Simulation summary

Calculations on a surface Ru atom (bonded to 9 Ru, and to O and C of the adsorbate; level with the adsorbate-free surface's top heavy atom; one of 3 alike) beside intact adsorbed W(CO)6 on uncovered (0001) face of ruthenium (adsorbed at a surface density of 0.99 × 10¹⁴ per cm²) with RPBE ΔSCF on r²SCAN+rVV10 geometries (remark: its lab check passed, but had no case like this; at best metastable, as a reacted form is lower) yield an E_B(Ru 3d5/2) (E_F = 0, calibrated to one experimental line) of 279.88 eV and a ruthenium 3d5/2 core-electron binding energy shift (ΔCEBE) from the same level in the substrate of -0.12 eV. With PBEsol ΔSCF on r²SCAN+rVV10 geometries, we obtain for a surface Ru atom (bonded to 6 Al and 4 Ru, and to Cl of the adsorbate; level with the adsorbate-free surface's top heavy atom; one of 3 alike) beside reacted WCl6 (split into Cl4W (on Al and Ru) and 2 × Cl (on Al and Ru)) on pristine RuAl(110) (adsorbed at a surface density of 1.00 × 10¹⁴ per cm²) (remark: its lab check passed, but had no case like this; its calibration, in a metal, may not carry over; other products may be lower) an E_B(Ru 3d5/2) (E_F = 0, calibrated to one experimental line) of 278.70 eV. With RPBE ΔSCF on r²SCAN+rVV10 geometries, we obtain for a Ru atom (in C14H17Ru; bonded to 10 C) of the adsorbed product of the step Ru(EtCp)2 → C14H17Ru* + H* (Ru(EtCp)2 dissociates at a C-H bond of an ethyl's CH3) on uncovered (111) face of iridium (adsorbed at a surface density of 0.98 × 10¹⁴ per cm²) (remark: its lab check passed, but had no case like this; its calibration, in a metal, may not carry over; the product may have lower forms; a charge-transfer final state, so the main line may lie higher; less sure for a transition metal in a compound) an E_B(Ru 3d5/2) (E_F = 0, calibrated to one experimental line) of 280.13 eV. Calculations on a Ru atom (bonded to 7 C, and to 3 W of the surface) of intact adsorbed (2,4-dimethylpentadienyl)(ethylcyclopentadienyl)ruthenium on uncovered (110) face of tungsten (adsorbed at a surface density of 0.88 × 10¹⁴ per cm²) with PBEsol ΔSCF on r²SCAN+rVV10 geometries (remark: its lab check passed, but had no case like this; partly dissociated, with a bond stretched by over 18%; its calibration, in a metal, may not carry over; less sure for a transition metal in a compound) yield an E_B(Ru 3d5/2) (E_F = 0, calibrated to one experimental line) of 280.00 eV.